Calculated properties

At the r2SCAN meta-GGA level, K2CSe3 [C2/c] shows a magnetization M of 0.00 Bohr magnetons per atom.